First-principles data

| Compound | Symmetry | Method | Result |
|---|---|---|---|
| ZnBeS<sub>2</sub> | R3m, rhombohedral | DFT (r2SCAN) | average on-site harmonic force constant for zinc 138 N/m; average on-site harmonic force constant for beryllium 113 N/m; average on-site harmonic force constant for sulfur 175 N/m |
| CaAgScS<sub>3</sub> | P2<sub>1</sub>/m, monoclinic | DFT (r2SCAN) | average on-site harmonic force constant for silver 91 N/m; average on-site harmonic force constant for calcium 58 N/m; average on-site harmonic force constant for scandium 118 N/m; average on-site harmonic force constant for sulfur 103 N/m |
| NiCoFeF<sub>6</sub> | P4<sub>2</sub>nm, tetragonal | r²SCAN+U | average on-site harmonic force constant for nickel 230 N/m; average on-site harmonic force constant for cobalt 210 N/m; average on-site harmonic force constant for iron 196 N/m; average on-site harmonic force constant for fluorine 118 N/m |
| rock-salt BaO | - | DFT (r2SCAN) | average on-site harmonic force constant for barium 85 N/m; average on-site harmonic force constant for oxygen 53 N/m |
| Zn<sub>4</sub>MnSe<sub>5</sub> | Cm, monoclinic | DFT (r2SCAN) | average on-site harmonic force constant for zinc 97 N/m; average on-site harmonic force constant for manganese 107 N/m; average on-site harmonic force constant for selenium 134 N/m |
| Ba<sub>6</sub>Zn<sub>6</sub>ZrS<sub>14</sub> | I4/mcm, tetragonal | r²SCAN+rVV10 | average on-site harmonic force constant for barium 60 N/m; average on-site harmonic force constant for zinc 118 N/m; average on-site harmonic force constant for zirconium 180 N/m; average on-site harmonic force constant for sulfur 111 N/m |
| CaMoF<sub>5</sub> | C2/c, monoclinic | r²SCAN+U | average on-site harmonic force constant for calcium 139 N/m; average on-site harmonic force constant for molybdenum 450 N/m; average on-site harmonic force constant for fluorine 117 N/m |
| Ga<sub>3</sub>AsTeSe<sub>2</sub> | Cm, monoclinic | r²SCAN+rVV10 | average on-site harmonic force constant for gallium 147 N/m; average on-site harmonic force constant for arsenic 177 N/m; average on-site harmonic force constant for tellurium 129 N/m; average on-site harmonic force constant for selenium 120 N/m |